Calculated properties

SrHf4N5 (I4/m) by r2SCAN → incompressibility 230 GPa